{"formula": "ZnGa₂Se₃S", "sg": "Cm", "xc": "r2SCAN", "formation enthalpy [eV atom⁻¹]": -0.79}
{"formula": "MgGaAl", "sg": "I4mm", "xc": "HSE12s", "remark": "without LO-TO splitting", "highest-frequency Γ mode without LO–TO splitting [cm-1]": 255}
{"formula": "Ag₃NbS₂TeSe", "sg": "Cm", "case": "biaxially strained by -1% in the (001) plane", "xc": "HISS", "calculated energy gap [eV]": 2.32}
{"formula": "In₃GaAl₂N₆", "sg": "P3m1", "case": "biaxially strained by +2.4% in the (0001) plane", "xc": "HSE06", "calculated direct gap Eg,dir [eV]": 1.669, "elastic strain energy [meV atom⁻¹]": 14.72, "half-trace of the in-plane stress tensor (compression negative) [GPa]": 7.271}
{"formula": "SnGe3Si6", "sg": "I-4m2", "xc": "LAK", "remark": "doubtful: it includes the strain energy of another functional's geometry", "formation enthalpy [eV atom⁻¹]": 0.09}
{"formula": "3R-MoS2", "sg": "R3m", "case": "-2% uniaxial strain along [1-100]", "xc": "LDA+SOC", "elastic strain energy [meV atom⁻¹]": 4.926, "uniaxial stress σ (positive in tension) [GPa]": -4.707}
{"formula": "Cd₅SSe₃Te", "sg": "R3m", "case": "under an applied pressure of 8 GPa", "xc": "HSEsol", "average volume per atom [Å³/atom]": 25.3}
{"formula": "ZnCdAl₂Cl₈", "sg": "P1", "xc": "r2SCAN+rVV10", "average volume per atom [Å³/atom]": 25.8}
{"formula": "Cs₂CuAuBr₆", "sg": "I4/mmm", "xc": "SOGGA11", "formation enthalpy [eV atom⁻¹]": -0.91}
{"formula": "C54 TiGe2", "sg": "Fddd", "case": "-2% biaxial strain in the (100) plane", "xc": "r2SCAN+D3(BJ)-ATM", "electronic DOS in a window of about ±0.2 eV centered on the Fermi energy [states/eV per atom]": 0.305, "elastic strain energy [meV atom⁻¹]": 13.23, "half-trace of the in-plane stress tensor (compression negative) [GPa]": -7.114}
{"formula": "Ta₃NbAs₄S₄", "sg": "Pm", "xc": "r2SCAN", "formation enthalpy [eV atom⁻¹]": -0.63}
{"formula": "Sb₄Se₃", "sg": "R3̄m", "case": "uniaxial strain ε = +1% along [11̄00]", "xc": "rVV10", "remark": "without LO-TO splitting", "highest-frequency Γ mode without LO–TO splitting [cm-1]": 180}
{"formula": "EuAg₂Zn₂", "sg": "I4/mmm", "xc": "SevenNet-l3i5 (machine-learned potential)", "average volume per atom [Å³/atom]": 21.4}
{"formula": "MgY₂Rh₂", "sg": "Immm", "case": "under an applied pressure of 6 GPa", "xc": "MACE-MPA-0 (machine-learned potential)", "average volume per atom [Å³/atom]": 19.9}
{"formula": "La₂Cu₂GeZn", "sg": "P6̄m2", "xc": "PBEsol", "electronic DOS in a window of about ±0.2 eV centered on the Fermi energy [states/eV per atom]": 0.958, "direction-averaged ωp [eV]": 3.076, "free-carrier plasma energy in the ab plane [eV]": 3.126, "bare c-axis plasma frequency ωp,c [eV]": 2.974, "direction-averaged ρλ [10⁻¹⁶ Ω m²]": 16.00, "ab-plane ρ × λ [10⁻¹⁶ Ω m²]": 17.79}
{"formula": "VTi₂SiC₄", "sg": "P3m1", "case": "uniaxial strain ε = -0.5% along [112̄0]", "xc": "PET-OMat-S (machine-learned potential)", "lowest zone-centre optic mode frequency (negative when imaginary) [cm-1]": 95.49}